{"compound": "•N≡Ga3 dangling bond with an added H, near the interface of HfO2 on GaN(0001)", "system": "1.3 Å into the GaN from interface 2, the N face, (000-1), of GaN against HfO2", "method": "DFT-HSE06", "remark": "one site in one model; a lower structure may be missing; not checked against measurements", "H binding energy (positive if bound) relative to interstitial H 5.1 Å into GaN, Fermi level at the GaN VBM [eV]": 1.06, "ΔE_b (positive if bound) with respect to H_i 5.1 Å deep in the GaN, E_F at midgap(GaN) [eV]": 2.20, "energy to release H into an interstitial site 5.1 Å into GaN, Fermi level at the GaN conduction-band minimum [eV]": 1.86}